First-principles data

* Ca2AgAl4Si3 in P-4m2: r²SCAN states at the Fermi level per eV per atom of its element (Ca 3d) 0.36, states at the Fermi level per eV per atom of its element (Ag 4d) 0.071, states at the Fermi level per eV per atom of its element (Al 3p) 0.33, states at the Fermi level per eV per atom of its element (Si 3p) 0.16
* Zn<sub>2</sub>CoLa<sub>8</sub> in C2/m: r²SCAN states at the Fermi level per eV per atom of its element (La 5d) 0.90, states at the Fermi level per eV per atom of its element (La 4f) 0.11, states at the Fermi level per eV per atom of its element (Co 3d) 0.43, states at the Fermi level per eV per atom of its element (Zn 3d) 0.017
* Zn<sub>5</sub>Sc<sub>6</sub> in Immm: r²SCAN mean Bader charge (Sc) 1.39 e, mean Bader charge (Zn) -1.66 e
* Co<sub>4</sub>MnNb in F-43m: r²SCAN bulk modulus 187 GPa
* SnMg<sub>4</sub>La<sub>5</sub> in P4/mmm: r²SCAN resistivity times mean free path along worst axis 146 ×10⁻¹⁶ Ω m², spin polarisation of current -3 %
* YV2Ga4 in I4/mmm: r²SCAN shear modulus 71.5 GPa, Young's modulus 174 GPa, Poisson ratio 0.21, density 6.72 g/cm³, hydrostatic bulk modulus 101 GPa, universal anisotropy index 0.25
* Ga<sub>2</sub>CaBa<sub>2</sub>O<sub>6</sub> in I4/mmm: r²SCAN field gradient Vzz (Ba) 2.29 ×10²¹ V/m², field gradient's asymmetry (Ba) 0.00, quadrupole coupling size (Ba) 13.1 MHz, highest NQR line (Ba) 6.53 MHz, field gradient Vzz (Ca) -1.35 ×10²¹ V/m², field gradient's asymmetry (Ca) 0.00
* In<sub>3</sub>CsF<sub>10</sub> in Pmma: r²SCAN distance to the next valence band 0.00 eV
* C<sub>14</sub>H<sub>14</sub>N<sub>2</sub>Na<sub>2</sub>O<sub>5</sub> in Pc: r²SCAN+rVV10 gap slope with pressure -90.8 meV/GPa, calculated gap slope with log volume 1.62 eV, calculated least direct gap slope with log volume 1.62 eV, hydrostatic bulk modulus 17.9 GPa
* TbRu₂Si₂ in I4/mmm: r²SCAN mean Bader charge (Tb) 1.70 e, mean Bader charge (Ru) -1.11 e, mean Bader charge (Si) 0.27 e
* Ga<sub>9</sub>Co<sub>4</sub>Y<sub>11</sub> in Cmmm: r²SCAN states at the Fermi level per eV per atom of its element (Y 4d) 0.52, states at the Fermi level per eV per atom of its element (Co 3d) 0.52, states at the Fermi level per eV per atom of its element (Ga 4s) 0.021, states at the Fermi level per eV per atom of its element (Ga 4p) 0.29
* CaNiPuS3 in Cmcm: r²SCAN states at Fermi level with spin-orbit coupling 0.69 per eV per atom
* YPdAu in I4mm: r²SCAN formation energy -0.89 eV/atom
* AuPt<sub>8</sub>Ca<sub>3</sub> in R3m: r²SCAN states at Fermi level with spin-orbit coupling 0.64 per eV per atom
* GaPd<sub>2</sub>La<sub>2</sub> in C2/m: r²SCAN electrons per atom (filled shells, Ga 4s) 1.2, band centre from the Fermi level (filled shells, Ga 4s) -6.38 eV, electrons per atom (filled shells, Ga 4p) 2.0, band centre from the Fermi level (filled shells, Ga 4p) -2.39 eV
* SbTe5 in P2/m: r²SCAN+rVV10 field gradient Vzz (Sb) 6.95 ×10²¹ V/m², field gradient's asymmetry (Sb) 0.58, quadrupole coupling size (Sb) 91.3 MHz, highest NQR line (Sb) 25.9 MHz
* C₁₀H₈CdClN₃S in #2: r²SCAN+rVV10 shifted to the HSE06 gap onset of direct absorption at 1 per μm 3.61 eV, calculated onset above band gap 0.12 eV, onset of direct absorption at 10 per μm 3.98 eV, direct absorption at 589 nm 0.00 per μm, efficiency of an ideal solar cell 0.5 μm thick by direct absorption 0.8 %
* Ra5HO4 in C2/m: r²SCAN plasma frequency 2.51 eV, rms Fermi velocity 4.70 ×10⁵ m/s, resistivity times mean free path 37.8 ×10⁻¹⁶ Ω m², lowest plasma frequency 2.23 eV, highest plasma frequency 2.78 eV, resistivity times mean free path along best axis 31.5 ×10⁻¹⁶ Ω m²
* C<sub>6</sub>H<sub>4</sub>Ag<sub>2</sub>N<sub>2</sub>O<sub>5</sub> in P2<sub>1</sub>/c: r²SCAN+rVV10 formation energy -0.46 eV/atom
* LiAgMnCl4 in Imma: r²SCAN+U distance to the next valence band of its spin 0.08 eV
* MgH<sub>4</sub>C<sub>4</sub>O<sub>6</sub> in C2/c: HSE06 calculated least direct gap 6.06 eV, calculated band gap with spin-orbit coupling 6.04 eV
* TiGeO4 in P21/c: r²SCAN elastic constant (C44) 164 GPa, elastic constant (C55) 120 GPa, elastic constant (C66) 211 GPa, elastic constant (C15) 54.3 GPa, elastic constant (C25) -3.4 GPa, elastic constant (C35) 37.7 GPa
* Zr<sub>3</sub>PbCs<sub>2</sub>O<sub>8</sub> in R3m: HSE06 calculated band gap 4.68 eV
* La2Pt4GaSi3 in P-4m2: r²SCAN calculated band gap 0.00 eV